Calculated properties

formula; space group; case; theory; remark; result
tungsten monoboride (WB); C2/c; substitutional Pb impurity at the W site, sublattice concentration 1/14; r²SCAN; -; "unit-cell parameter a 3.215 Å; lattice constant b 8.575 Å; c-axis length 3.091 Å; doped-site bond distance d_avg, averaged over the 7 nearest neighbours 2.534 Å; volumetric strain based on volume per atom 3.001 %"
titanium(II) selenide (TiSe); P-6m2; (11-20) face, 6.7 Å thick film; SevenNet-l3i5 (machine-learned potential); -; surface energy per unit area 0.90 J/m^2
Fe3Co2Ni3; P4mm; substitutional Mn impurity at the Fe site (site 1 of 3), doped with 16.7% manganese; PBEsol+DMFT; -; "long-time d-shell moment in the paramagnet (maximum over sites) 2.053 μ_B; maximum instantaneous local moment of a d shell 2.492 μ_B"
Sc2IrCo; P4/mmm; neutral Sc vacancy, 32-atom cell; r²SCAN; doubtful; total spin moment ms of the cell 2.894 μ_B